DFT results

With ωB97X-D3(BJ), we obtain for the reactant-side complex in the vapor-phase HfI$_{4}$ + Si(O)(OSiH$_{3}$)$_{2}$ reaction producing Hf(OSiI(OSiH$_{3}$)$_{2}$)I3 (singlet; second reactant: a molecular model of a silanone, which is an Si=O; surface modeled: silica) a Mayer bond order (MBO) of the additional Hf–O bond linking the reactants of 0.47 and a sum of Hirshfeld charges on the atoms of the first reactant of 0.17 e.